Calculated properties

Ti<sub>2</sub>RuCu [P4mm]
functional: DFT-PBEsol
E<sub>form</sub>: -0.20 eV per atom